| formula | space group | method | result |
|---|---|---|---|
| Ga2MgSiN4 | I-42m | PET-OMat-S (machine-learned potential) | atomic volume 11 Å³/atom |
| In7As2Sb5 | R3m | MACE-MPA-0+D3(BJ) (machine-learned potential) | E_form -0.1 eV/atom |